crystal; symmetry; functional; average distance from Br to its 2 nearest neighbors [Å]
orthorhombic LaIBr2; Cmc21, #36; r2SCAN+D3(BJ); 3.027
monoclinic PtBr2; P21/c, #14; r²SCAN; 2.448